DFT results

Q: What does HSE06@PBE give for the (101̄0) surface plane of InAlS₃ [R3̄] (3.7 Å thin film)?
A: The ionization potential (IP) is 7.1 eV.

Q: What does PBE0@PBE give for a slab model of the (0001) surface of Al₂O₃ (around 9 Å in thickness)?
A: The calculated band-gap energy is 7.3 eV.

Q: What does HSEsol give for Ga₂AlAs₃ [I4̄m2] (remark: doubtful: the result may owe much to the strain of another method's geometry)?
A: The calculated minimum direct energy gap is 1.327 eV.

Task: estimate the DFT (LDA) result for CoNi₂Si₃Ge₃ [Imm2].
Answer: near-Fermi-level density of states (DOS, window half-width ≈ 0.4 eV) 0.291 states/eV per atom

In experiments on bulk SbNa3 (α, P63/mmc), the band gap is 1.1 eV.
Q: What does HSE06@PBE give for the (1 1 0) surface plane of cubic SbNa₃ (10.7 Å thin film)?
A: The calculated band-gap energy is 0.8 eV.

Q: What does HSE06@PBE give for the (112̄0) surface plane of BaAg₂S₂ [P3̄m1] (6.6 Å thin film)?
A: The calculated minimum direct energy gap is 2.139 eV.

Q: What does DFT-r2SCAN give for the (1 1 0) surface plane of FeCo₃B₂ [Fmm2] (3.6 Å thin film)?
A: The near-Fermi-level density of states (DOS, window half-width ≈ 0.2 eV) is 0.412 states/eV per atom, the spin polarization near the Fermi level is -6.33 % and the highest spin magnetic moment among all atomic sites is 2.892 μ_B.

Q: What does PBE+D3(BJ) give for a sheet of SnSb2Se2Te2 [R3m] (1 layer)?
A: The electron band mass is 0.16 m₀.